r2SCAN+rVV10 predicts that KBr2F (P4/mmm) has a calculated E_gap of 1.5 eV.
HSE06 hybrid DFT gives RaPbF6 (R-3) a calculated E_gap of 5.4 eV.